DFT results

r²SCAN+U gives CrGeWO6 (space group P42nm) a bulk modulus of 254 GPa.
DFT-r2SCAN predicts that Ca2Pd4InSn (space group P-3m1) has a bulk modulus of 69 GPa.
DFT-r2SCAN predicts that FeCoAl2 (space group I4/mmm) has a bulk modulus of 157 GPa.
DFT-r2SCAN gives NiSbSe (space group Pmn21) a bulk modulus of 92 GPa.